monoclinic scandium iridium carbide (Sc3IrC4) (space group C2/m, No. 12), (010) slab by r²SCAN -> WF 1.99 eV
orthorhombic hafnium zirconium zinc nitride (Hf2ZrZnN) (space group Cmcm, No. 63), (011) slab by r²SCAN -> WF 3.67 eV
orthorhombic UAl intermetallic (space group Cmcm, No. 63), (061) slab by r²SCAN -> WF 3.51 eV
A15 Nb3Bi, (210) slab by r²SCAN -> WF 4.02 eV
orthorhombic gold silicide (AuSi) (space group Pnma, No. 62), (211) slab by r²SCAN -> WF 4.79 eV
MoRu3 (space group P63/mmc), (10-13) surface by r²SCAN -> WF 4.42 eV
Ba4SnSb (space group I41/amd), (110) surface by r²SCAN -> WF 2.44 eV
monoclinic rhodium zinc silicide (Rh4ZnSi2) (space group C2/m, No. 12), (201) slab by r²SCAN -> WF 4.62 eV
tetragonal InTe (indium monotelluride) (space group I4/mcm, No. 140), (110) slab by GGA-PBEsol -> WF 3.94 eV
δ-AuSn (space group P63/mmc), (10-12) surface by r²SCAN -> WF 4.65 eV
tetragonal Y2MgGa2 intermetallic (space group P4/mbm, No. 127), (211) slab by GGA-PBEsol -> WF 3.64 eV
MnP-type WP (space group Pnma), (101) surface by r²SCAN -> WF 4.72 eV
hexagonal ScHfSn intermetallic (space group P6_3/mmc, No. 194), (21-30) slab by r²SCAN -> WF 3.68 eV
hexagonal Er5Ge3C (space group P6_3/mcm, No. 193), (10-11) slab by r²SCAN -> WF 2.91 eV
hexagonal Pd2InGa intermetallic (space group P6_3/mmc, No. 194), (21-30) slab by r²SCAN -> WF 4.37 eV
tetragonal terbium scandium telluride (TbScTe) (space group P4/nmm, No. 129), (100) slab by r2SCAN+rVV10 -> WF 3.27 eV